First-principles data

[PBEsol on rescaled r²SCAN geometries] Al in Fm-3m, defect pair of copper and off-center sulfur, each replacing one aluminum atom,, 108-site supercell, pair separation 4.10 Å, lattice-site separation 4.88 Å, 2 common host neighbors, S coordinated by 3 Al (remark: the same calculation in r2SCAN missed its lab check on indium's pairs in Cu and Ag; takes r2SCAN's k-mesh correction, which is too large for this functional; may include binding to the vacancy beside S; may not be converged with the k-mesh): binding energy (positive if they attract) = 0.053 eV
[RPBE on rescaled r²SCAN geometries] Cu in Fm-3m, substitutional In-Pt pair (both on Cu sites), 108 atoms in the defect-free supercell (remark: the same calculation in r2SCAN missed its lab check on indium's pairs in Cu and Ag): binding energy (of the most stable configuration found, positive if they attract) = 0.057 eV
[rev-vdW-DF2 on r²SCAN+rVV10 geometries] lone rhodium (Rh) atom on free-standing pristine monolayer 1H-MoS2, lattice stretched 4% in both in-plane directions (remark: the same calculation in r2SCAN+rVV10 missed its lab check): binding energy (at its deepest site, against the free atom, positive if bound) = 3.56 eV, energy relative to the free atom (at the transition state for passing through) = -1.61 eV
[rev-vdW-DF2 on r²SCAN+rVV10 geometries] Mo adatom on freestanding N-doped divacancy graphene with 4 N atoms substituted at the vacancy edge (remark: the same calculation in r2SCAN+rVV10 missed its lab check): binding energy (at its deepest site, against the free atom, positive if bound) = 6.54 eV, energy relative to the free atom (at the transition state for passing through) = -6.05 eV, energy relative to an adatom on the pristine sheet (at its deepest site) = -6.18 eV, energy relative to an adatom on the pristine sheet (at the transition state for passing through) = -5.69 eV
[r²SCAN+rVV10 on rev-vdW-DF2 geometries] Co/1H-NbS2 monolayer with one upper-face S monovacancy (one Co atom, no substrate) (remark: this method missed its lab check; noisy, as this method makes the sheet falsely magnetic): binding energy (at its deepest site, against the free atom, positive if bound) = 4.16 eV, energy relative to the free atom (at the transition state for passing through) = -2.23 eV, energy relative to an adatom on the pristine sheet (at its deepest site) = -0.21 eV, energy relative to an adatom on the pristine sheet (at the transition state for passing through) = 1.73 eV
[r²SCAN+rVV10] one Sn atom on free-standing monolayer 1H-WSe2 with a vacancy of one W and all its six Se neighbours (remark: this method missed its lab check; the empty opening is metastable): binding energy (at its deepest site, against the free atom, positive if bound) = 7.03 eV, energy relative to bulk Sn (at its deepest site) = -3.64 eV, energy relative to an adatom on the pristine sheet (at its deepest site) = -6.05 eV
[r²SCAN+rVV10] free-standing h-BN monolayer with one hexagonal ring removed and its 6 rim atoms each terminated with one H, plus one Ni adatom (remark: this method missed its lab check; the atom pulls one of the sheet's from its place): binding energy (at its deepest site, against the free atom, positive if bound) = 1.56 eV, energy relative to the free atom (at the transition state for passing through) = -0.91 eV, energy relative to bulk Ni (at its deepest site) = 3.28 eV, energy relative to bulk Ni (at the transition state for passing through) = 3.94 eV, energy relative to an adatom on the pristine sheet (at its deepest site) = -0.91 eV, energy relative to an adatom on the pristine sheet (at the transition state for passing through) = -0.25 eV
[HSE06+rVV10 on r²SCAN+rVV10 geometries] single W adatom on freestanding single-layer h-BN with an B-centred tetravacancy (central B and its three neighbours removed) (remark: the same calculation in r2SCAN+rVV10 missed its lab check): binding energy (at its deepest site, against the free atom, positive if bound) = 3.57 eV, energy relative to an adatom on the pristine sheet (at its deepest site) = -3.24 eV
[rev-vdW-DF2 on r²SCAN+rVV10 geometries] one Nb atom on free-standing graphene with a four-atom hole (one C and its three neighbours) whose 6 rim atoms each carry one H (remark: the same calculation in r2SCAN+rVV10 missed its lab check; a lower state that displaces an atom of the sheet isn't counted): binding energy (at its deepest site, against the free atom, positive if bound) = 3.41 eV, energy relative to an adatom on the pristine sheet (at its deepest site) = -1.94 eV
[RPBE on r²SCAN+rVV10 geometries] one Pb atom on free-standing monolayer h-BN with a four-atom hole (one B and its three neighbours) (remark: the same calculation in r2SCAN+rVV10 missed its lab check): binding energy (at its deepest site, against the free atom, positive if bound) = 0.46 eV, energy relative to an adatom on the pristine sheet (at its deepest site) = -0.44 eV
[rev-vdW-DF2 on r²SCAN+rVV10 geometries] one Ag atom on free-standing monolayer h-BN with a four-atom hole (one N and its three neighbours) (remark: the same calculation in r2SCAN+rVV10 missed its lab check): binding energy (at its deepest site, against the free atom, positive if bound) = 3.14 eV, energy relative to the free atom (at the transition state for passing through) = -3.11 eV, energy relative to an adatom on the pristine sheet (at its deepest site) = -2.97 eV, energy relative to an adatom on the pristine sheet (at the transition state for passing through) = -2.94 eV
[RPBE on r²SCAN+rVV10 geometries] one Sb adatom on unsupported monolayer graphene bearing a divacancy in the 555-777 configuration (remark: the same calculation in r2SCAN+rVV10 missed its lab check): binding energy (at its deepest site, against the free atom, positive if bound) = 0.26 eV, energy relative to the free atom (at the transition state for passing through) = 5.83 eV, energy relative to an adatom on the pristine sheet (at its deepest site) = -0.34 eV, energy relative to an adatom on the pristine sheet (at the transition state for passing through) = 5.75 eV
[HSE06+rVV10 on r²SCAN+rVV10 geometries] Ca adatom on free-standing N-doped monovacancy graphene, with the 3 atoms around the C vacancy replaced by N (remark: the same calculation in r2SCAN+rVV10 missed its lab check): binding energy (at its deepest site, against the free atom, positive if bound) = 4.92 eV, energy relative to the free atom (at the transition state for passing through) = 0.79 eV, energy relative to an adatom on the pristine sheet (at its deepest site) = -4.01 eV, energy relative to an adatom on the pristine sheet (at the transition state for passing through) = 1.69 eV
[r²SCAN+rVV10] one In atom on substrate-free monolayer 1H-MoS2 with one vacant Mo site (remark: this method missed its lab check): binding energy (at its deepest site, against the free atom, positive if bound) = 5.03 eV, energy relative to the free atom (at the transition state for passing through) = -3.24 eV, energy relative to bulk In (at its deepest site) = -2.39 eV, energy relative to bulk In (at the transition state for passing through) = -0.60 eV, energy relative to an adatom on the pristine sheet (at its deepest site) = -3.63 eV, energy relative to an adatom on the pristine sheet (at the transition state for passing through) = -1.84 eV
[RPBE on r²SCAN+rVV10 geometries] Al/1T-HfSe2 monolayer with one upper-face Se monovacancy (one Al atom, no substrate) (remark: the same calculation in r2SCAN+rVV10 missed its lab check): binding energy (at its deepest site, against the free atom, positive if bound) = 2.08 eV, energy relative to the free atom (at the transition state for passing through) = -0.68 eV, energy relative to an adatom on the pristine sheet (at its deepest site) = -0.10 eV, energy relative to an adatom on the pristine sheet (at the transition state for passing through) = 1.30 eV
[r²SCAN+rVV10] free-standing monolayer 1H-MoS2 at 2% biaxial tension with two S vacancies, one in each face and as close as possible, plus one adsorbed Au atom (remark: this method missed its lab check): binding energy (at its deepest site, against the free atom, positive if bound) = 3.45 eV, energy relative to bulk Au (at its deepest site) = 0.37 eV, energy relative to an adatom on the pristine sheet (at its deepest site) = -2.39 eV
[RPBE on r²SCAN+rVV10 geometries] single Au atom on freestanding monolayer 1H-WS2 with one W and three adjacent S atoms removed from the upper face (remark: the same calculation in r2SCAN+rVV10 missed its lab check): binding energy (at its deepest site, against the free atom, positive if bound) = 2.14 eV, energy relative to the free atom (at the transition state for passing through) = -1.55 eV, energy relative to an adatom on the pristine sheet (at its deepest site) = -1.89 eV, energy relative to an adatom on the pristine sheet (at the transition state for passing through) = -1.29 eV
[rev-vdW-DF2 on r²SCAN+rVV10 geometries] one Au atom on unsupported perfect graphene (remark: the same calculation in r2SCAN+rVV10 missed its lab check): binding energy (at its deepest site, against the free atom, positive if bound) = 0.37 eV, energy relative to the free atom (at the transition state for passing through) = 9.69 eV
[RPBE on r²SCAN+rVV10 geometries] Ga/1T-SnS2 monolayer with one upper-face S monovacancy (one Ga atom, no substrate) (remark: the same calculation in r2SCAN+rVV10 missed its lab check): binding energy (at its deepest site, against the free atom, positive if bound) = 2.74 eV, energy relative to the free atom (at the transition state for passing through) = -0.60 eV, energy relative to an adatom on the pristine sheet (at its deepest site) = -0.89 eV, energy relative to an adatom on the pristine sheet (at the transition state for passing through) = 1.25 eV
[RPBE on r²SCAN+rVV10 geometries] one platinum atom on an unsupported, defect-free monolayer of 1T-PtS2 (remark: the same calculation in r2SCAN+rVV10 missed its lab check): binding energy (at its deepest site, against the free atom, positive if bound) = 2.52 eV, energy relative to the free atom (at the transition state for passing through) = 0.66 eV
[r²SCAN+rVV10] one indium atom on an unsupported, defect-free monolayer of 1H-MoSe2 (remark: this method missed its lab check): binding energy (at its deepest site, against the free atom, positive if bound) = 1.21 eV, energy relative to the free atom (at the transition state for passing through) = 3.64 eV, energy relative to bulk In (at its deepest site) = 1.44 eV, energy relative to bulk In (at the transition state for passing through) = 6.28 eV
[r²SCAN] Mo in Im-3m, H-N pair (interstitial H and interstitial N), 108-site supercell, 2.09 Å apart, sharing 1 host neighbour, H beside 4 Mo, N beside 4 Mo (remark: not checked against measurements; the interaction reaches far, so further shells and periodic images may matter): binding energy (positive if they attract) = -0.348 eV
[r²SCAN] NiAl intermetallic in Pm-3m, Ti_Al–C_Ni pair with C off-center, CsCl structure, 108-atom host supercell, relaxed distance 4.54 Å, ideal site distance 4.75 Å, no common host neighbors, C with 1 Ni and 4 Al neighbors (remark: not checked against measurements; the lone C has another site of nearly the same energy; may include binding to the vacancy beside C): binding energy (positive if they attract) = 0.036 eV
[r²SCAN+rVV10] one Pt atom on free-standing monolayer 1H-MoS2 with a vacancy of one Mo and all its six S neighbours (remark: this method missed its lab check; the empty opening is metastable): binding energy (at its deepest site, against the free atom, positive if bound) = 7.94 eV, energy relative to bulk Pt (at its deepest site) = -1.83 eV, energy relative to an adatom on the pristine sheet (at its deepest site) = -4.83 eV